First-principles data

Compound  Case  Theory  Remark  Mean static electronic polarizability [Å³]
gaseous Ru(iPrCp)  name: (isopropylcyclopentadienyl)ruthenium  ωB97M-V without VV10//ωB97X-D3(BJ)  not checked against measurements  19.1
gaseous HfHF2  name: difluorohydridohafnium  ωB97M-V without VV10//ωB97X-D3(BJ)  not checked against measurements  7.40
gaseous SnH2F  name: fluorodihydridotin  ωB97M-V without VV10//ωB97X-D3(BJ)  not checked against measurements  6.31
gaseous GeCl3  name: trichlorogermyl radical  ωB97M-V without VV10//ωB97X-D3(BJ)  not checked against measurements  11.2
gaseous TiCl3Br  name: bromotrichlorotitanium  ωB97M-V without VV10//ωB97X-D3(BJ)  not checked against measurements  15.1
gaseous SiCl2(OMe)  name: dichloro(methoxo)silicon  ωB97M-V without VV10//ωB97X-D3(BJ)  not checked against measurements  10.8
gaseous nacnac  name: the neutral radical of the N,N'-dimethyl-2,4-pentanediiminato ligand  ωB97M-V without VV10//ωB97X-D3(BJ)  not checked against measurements  17.1
gaseous TiBr  name: titanium monobromide  ωB97M-V without VV10//ωB97X-D3(BJ)  not checked against measurements  16.6
gaseous GaMePh  name: methyl(phenyl)gallium  ωB97M-V without VV10//ωB97X-D3(BJ)  not checked against measurements  18.2
gaseous Ru(PF3)3  name: tris(trifluorophosphine)ruthenium  ωB97M-V without VV10//ωB97X-D3(BJ)  not checked against measurements; a ground state's spin is unsure  16.3
gaseous SnCl  name: tin monochloride  ωB97M-V without VV10//ωB97X-D3(BJ)  not checked against measurements  9.83
gaseous B(SH)  name: (sulfanyl)boron  ωB97M-V without VV10//ωB97X-D3(BJ)  not checked against measurements  6.25
gaseous BMe2(StBu)  name: (tert-butanethiolato)dimethylborane  ωB97M-V without VV10//ωB97X-D3(BJ)  not checked against measurements  16.8
gaseous Ga(CH2Ph)Cl2  name: (benzyl)dichlorogallium  ωB97M-V without VV10//ωB97X-D3(BJ)  not checked against measurements  20.4
gaseous GaMeCl  name: chloro(methyl)gallium  ωB97M-V without VV10//ωB97X-D3(BJ)  not checked against measurements  9.43
gaseous Ti(NHMe)4  name: tetrakis(methylamido)titanium  ωB97M-V without VV10//ωB97X-D3(BJ)  not checked against measurements  19.3
gaseous SiCl3(Me-amd)  name: trichloro(N,N'-dimethylacetamidinato)silane  ωB97M-V without VV10//ωB97X-D3(BJ)  not checked against measurements  19.2
gaseous O2  name: oxygen  ωB97M-V without VV10//ωB97X-D3(BJ)  not checked against measurements  1.56
gaseous CoClBr2  name: dibromochlorocobalt  ωB97M-V without VV10//ωB97X-D3(BJ)  not checked against measurements  14.8
gaseous Lu(OH)  name: hydroxolutetium  ωB97M-V without VV10//ωB97X-D3(BJ)  not checked against measurements  15.8
gaseous SiH3(SH)  name: (sulfanyl)silane  ωB97M-V without VV10//ωB97X-D3(BJ)  not checked against measurements  7.55
gaseous MoF6  name: molybdenum hexafluoride  ωB97M-V without VV10//ωB97X-D3(BJ)  not checked against measurements  7.18
gaseous WF5(NHMe)  name: pentafluoro(methylamido)tungsten  ωB97M-V without VV10//ωB97X-D3(BJ)  not checked against measurements  10.5
gaseous Rh(OMe)3  name: trimethoxorhodium  ωB97M-V without VV10//ωB97X-D3(BJ)  not checked against measurements  14.0
gaseous CoFCl  name: chlorofluorocobalt  ωB97M-V without VV10//ωB97X-D3(BJ)  not checked against measurements  5.59
gaseous SMe  name: methanethiyl radical  ωB97M-V without VV10//ωB97X-D3(BJ)  not checked against measurements  5.27
gaseous ZrCl2(OH)2  name: dichlorodihydroxozirconium  ωB97M-V without VV10//ωB97X-D3(BJ)  not checked against measurements  11.3
gaseous La(iPrCp)  name: (isopropylcyclopentadienyl)lanthanum  ωB97M-V without VV10//ωB97X-D3(BJ)  not checked against measurements; a ground state's spin is unsure; spin-contaminated  42.5
gaseous GeFI3  name: fluorotriiodogermane  ωB97M-V without VV10//ωB97X-D3(BJ)  not checked against measurements  20.2
gaseous GeH(vinyl)  name: hydrido(vinyl)germanium  ωB97M-V without VV10//ωB97X-D3(BJ)  not checked against measurements  9.28
gaseous SiH(SiH3)2  name: hydridobis(silyl)silicon  ωB97M-V without VV10//ωB97X-D3(BJ)  not checked against measurements  14.4
gaseous SiH2(OSiMe3)  name: dihydrido(trimethylsiloxo)silicon  ωB97M-V without VV10//ωB97X-D3(BJ)  not checked against measurements  14.4